DFT results

| Compound | Space group | Functional | Result |
|---|---|---|---|
| Ba1 Rh2 Sn2 | P4/nmm | DFT-r2SCAN | real part of the dielectric constant at a wavelength of 633 nm -3.0; imaginary part of the dielectric constant at a wavelength of 633 nm 15 |
| As4 H10 Mg1 O16 | P-1 | r²SCAN+rVV10 | enthalpy of formation -1.3 eV per atom |
| Tl2CoNp3O12 | C2/m | DFT-r2SCAN | spacing between the uppermost valence band and the next one of like spin 0.00 eV |
| RbEuAsS3 | P21/c | r²SCAN+rVV10 | conduction-band density-of-states effective mass 2.6 m0; NC (300 K) 1.1e+20 per cm³; energy difference from the first conduction band to the next with the same spin 0.00 eV; energy separation to the opposite-spin conduction band minimum 0.07 eV; density-of-states mass md* for holes 27 m0; Nv at 300 K 3.5e+21 per cm³ |
| Cr3 O12 Y2 | Fddd | DFT-r2SCAN | second-order elastic constant C44 51.8 GPa; second-order elastic constant C55 24.8 GPa; second-order elastic constant C66 31.4 GPa |
| C22H24O6S2 | P-1 | r²SCAN+rVV10 | enthalpy of formation -0.2 eV per atom |
| Bi3 Mn1 Zr5 | P-62m | DFT-r2SCAN | Zr-4d N(EF) per eV per Zr atom 0.66; Mn-3d N(EF) per eV per Mn atom 0.91; Bi-6s N(EF) per eV per Bi atom 0.012; Bi-6p N(EF) per eV per Bi atom 0.066 |
| Ca1 Mg3 Ni1 | Cmmm | DFT-r2SCAN | distance between the nearest magnesium and nickel atoms 2.60 angstrom; distance between the nearest calcium and nickel atoms 3.01 angstrom |
| Fe2 Ni8 Sn1 | C2/m | DFT-r2SCAN | magnetization 0.95 T; spin polarization at the Fermi level -51 % |
| C1 Dy1 N2 O2 Tm1 | P3m1 | r²SCAN shifted to the HSE06 gap | static refractive index n(0) 1.95; high-frequency relative permittivity 3.80; refractive index at a wavelength of 589 nm 1.98; birefringence in the long-wavelength limit 0.330; optical anisotropy Δn (589 nm) 0.360; Abbe number Vd 39 |
| BaPt2Sn2 | P4/nmm | DFT-r2SCAN | volume-normalised absorption cross-section of a small spherical particle in water over 400–700 nm 30 μm²/μm³; volume-normalised absorption cross-section of a small spherical particle in water over 700–1350 nm 5.3 μm²/μm³ |
| Nb7 P4 | C2/m | DFT-r2SCAN | mean Bader charge on niobium atoms 0.90 e; mean Bader charge on phosphorus atoms -1.57 e |
| Cu1 Hf4 Zn1 | P4/mmm | DFT-r2SCAN | volume per atom 19 Å³/atom |
| Cu1 Ni1 S4 | C2/c | r²SCAN+rVV10 | density of states at the Fermi level 0.37 per eV per atom |
| B2 Ge1 Ir5 Mg2 | P4/mbm | DFT-r2SCAN | density of states at the Fermi level 0.12 per eV per atom |
| Br8 Ge1 Li6 | Fm-3m | DFT-HSE06 | calculated band-gap energy 3.9 eV |
| Au1 Ga1 Te1 | P21/c | r²SCAN+rVV10 | average electron effective mass 0.16 m0 |
| Br6 Pu2 Rb1 | P-31m | r²SCAN+U | magnetic moment per atom 1.2 Bohr magnetons per atom |
| Cl3 I1 Rb4 | I4/mmm | r²SCAN+rVV10 | effective mass of holes in the a–b plane 1.3 m0 |
| Sn3 Ti2 Zr3 | P63/mcm | DFT-r2SCAN | bare conduction-electron plasma energy Ep 2.28 eV; minimum unscreened plasma energy over polarizations 1.97 eV; lowest bulk plasmon energy 16.10 eV; percentage of solar radiation absorbed by an opaque slab 48 %; visible transmittance T_vis at a film thickness of 10 nm 25 %; spectral width of the hyperbolic regime 0.00 eV |
| Sr2ScOsO6 | P21/c | DFT-r2SCAN | B/G ratio 2.04; longitudinal wave velocity 6.51 km/s; transverse sound velocity 3.54 km/s; Debye-averaged speed of sound 3.95 km/s; Debye temperature TD 503 K; glass limit of κ_lat 1.4 W/m·K |
| SnH5C2PO3 | Cc | r²SCAN+rVV10 shifted to the HSE06 gap | n(589 nm) at 34° from c 1.76; refractive index for 589 nm light polarised parallel to the b-axis 1.76; refractive index at 589 nm in a direction 43° from the a axis 1.78 |
| CsNaOsCl6 | C2 | DFT-HSE06 | calculated band-gap energy 1.7 eV |
| Gd1 O3 V1 | Pc | r²SCAN+U | second-order elastic constant C46 -0.7 GPa |
| Al1 Co1 Ga1 O4 | P4122 | DFT-HSE06 | magnitude of the largest Co magnetic moment within atomic spheres 2.61 μB |
| Ca3 Ni4 Zn2 | C2/m | DFT-r2SCAN | second-order elastic constant C46 8.8 GPa |
| Cl6 Cu1 Rb1 Sb1 | P1 | r²SCAN+rVV10 shifted to the HSE06 gap | calculated absorption edge offset above Eg 0.05 eV; E_onset (direct absorption, α = 10/μm) 5.04 eV; α at 589 nm (direct transitions only) 0.00 per μm; photovoltaic efficiency limit of a 0.5 μm film from direct optical transitions 8.7 % |
| Rh2 Se2 Y7 | Imm2 | DFT-r2SCAN | spectral width of the hyperbolic regime 0.00 eV; ⟨ε2^inter⟩ (800–2500 nm) 32 |
| In3 Mg1 Ti2 | P4/mmm | DFT-r2SCAN | mean Bader charge on magnesium atoms 1.49 e; mean Bader charge on titanium atoms 0.86 e; mean Bader charge on indium atoms -1.07 e |
| Al1 Am3 S6 | Cmc21 | DFT-HSE06 | calculated band-gap energy 1.6 eV |
| Ir1 La4 Sn8 | Pmm2 | DFT-r2SCAN | occupation n_5d per La atom 2.2; mean energy of the filled lanthanum 5d states measured from the Fermi level -1.90 eV; occupation n_4f per La atom 0.1; mean energy of the filled lanthanum 4f states measured from the Fermi level -1.26 eV; occupation n_5d per Ir atom 8.2; mean energy of the filled iridium 5d states measured from the Fermi level -2.58 eV |
| Se2 Sr3 Te1 | Immm | r²SCAN+rVV10 | energy spacing of the two uppermost valence bands 0.07 eV |